Calculations on MnF₄ (space group I4₁md) with r2SCAN+U yield a largest local moment of 2.38 μ_B, a magnetisation μ_0M of 0.61 T and a min(E_non-FM) − E_FM of 1.3 meV per magnetic atom.